Task: estimate the r2SCAN result for Hg4Ti8N7 [P-3m1].
Answer: formation energy per atom -1.43 eV/atom

Q: What does the study of doping limits (r2SCAN+rVV10, against HSE06's band edges) give for indium nitride (InN) [P6_3mc, no. 186]?
A: The p-type doping limit relative to the valence band maximum is 0.04 eV and the depth of the n-type pinning level below the bottom of the conduction band is -3.08 eV.

Task: estimate the r2SCAN+rVV10 result for PtPbI6 [C2/c, no. 15].
Answer: average volume per atom 37.6 Å^3/atom

Task: estimate the r2SCAN result for a ZrUC2(10-14) slab [R-3m, no. 166] (remark: on (10−14), N next to U, H to C and U).
Answer: DFT-r2SCAN reaction barrier for NH3 dissociation from the adsorbed molecular precursor 0.55 eV and r2SCAN transition-state energy for NH3 dissociation -0.16 eV

Q: What does r2SCAN+rVV10 give for a ScTlS2(0001) slab [R-3m, no. 166]?
A: The ionization potential is 4.28 eV.

Q: What does r2SCAN+rVV10 give for RhSiTe [P21/c]?
A: The density ρ is 7.50 g/cc, the signed distance to the hull of all other phases (positive above) is 11 meV per atom and the cohesive energy Ec is 4.94 eV/atom.

Q: What does DD-RSH-CAM with spin-orbit coupling give for CuPN2 [I-42d, no. 122]?
A: The calculated bandgap is 4.12 eV.

Q: What does r2SCAN give for a Ru8Ti5Ge3(100) slab [Pm-3m, no. 221]?
A: The WF is 3.61 eV.